Calculated properties

Within PBEsol, the manganese impurity atom on the (0001) facet of Ru (P63/mmc, No. 194) (Mn replacing a surface-layer Ru atom halfway across the terrace, one for every 8.1 Å of step, close-packed, square-faceted A step on unreconstructed vicinal (01-19) with alternating A and B steps an average of 10.5 Å apart) is found to have a Mn magnetic moment of 3.1 Bohr magnetons.